Calculations on tetragonal RuLu₂ (I4/mcm) (spin polarization neglected) with PBE yield an atomic volume of 22.8 Å3/atom.
Calculations on trigonal Dy₂TeO₆ (P321) with r²SCAN yield an atomic volume of 13.6 Å3/atom.